DFT results

r²SCAN+rVV10 gives interstitial N in MgZnSe2 (P-4m2) (an ordered alloy) a nearest-neighbor N-Se distance (charge state +1) of 1.73 Å, a nearest-neighbor N-Se distance (charge state 0) of 1.83 Å and a nearest-neighbor N-Zn distance (charge state -1) of 1.93 Å.
transition-state theory on HSE06-D3(BJ)//r²SCAN+rVV10 predicts that the reaction H* + H* → H2(g) (recombinative desorption) at two bonded surface atoms (Ga-H and As-H) on otherwise clean GaAs(110), strained by +1.5% in its plane (1.39 nm² cell) (remark: r2SCAN+rVV10 missed its lab check on barriers; a higher saddle may lie on the way) has a log10(k/s⁻¹) at 400 °C of 2.7, a log10(k/s⁻¹) at 550 °C of 4.6 and a log10(k/s⁻¹) at 700 °C of 5.9.
HSE06 on r²SCAN geometries predicts that a Ga atom (neighbours O at 1.85, 1.94, 1.97, 1.99 and 2.04 Å; nearest metal Ga at 2.84 Å; 4.25 Å from the defect) at an O vacancy with one H 3.6 Å away (charge 0; as H on metal; the missing O was bonded to 3 In and 1 Ga; the metals nearest to the vacant site are Zn at 1.7 Å, Ga at 1.8 Å, In at 2.5 Å, Zn at 2.9 Å and Zn at 3.5 Å) in a-In–Ga–Zn–O with cation ratio In:Ga:Zn = 3:1:2 (remark: a learned potential made the glass; this form is never the stable one in HSE06) has a s-channel spin population in the atom's projector augmented-wave sphere of 0.002 electrons, a p component of the local spin magnetization in the PAW sphere of 0.002 electrons and an atomic d spin population ρd within the PAW radius of 0.000 electrons.
RPBE ΔSCF on r²SCAN+rVV10 geometries predicts that a Cl atom (in Cl2Sn; bonded to Sn, and to Si of the surface; one of 2 alike) of reacted SnCl4 (split into Cl2Sn (on Co and Si) and 2 × Cl (on Co and Si)) on bare CoSi2(111), ending in a Si-Co-Si trilayer (coverage 0.91 per nm²) (remark: not checked against measurements; other products may be lower) has a Cl 2p3/2 binding energy shift relative to Cl bonded to Sn in gas-phase SnCl₄ (work function of the adsorbate-free surface added) of -2.44 eV.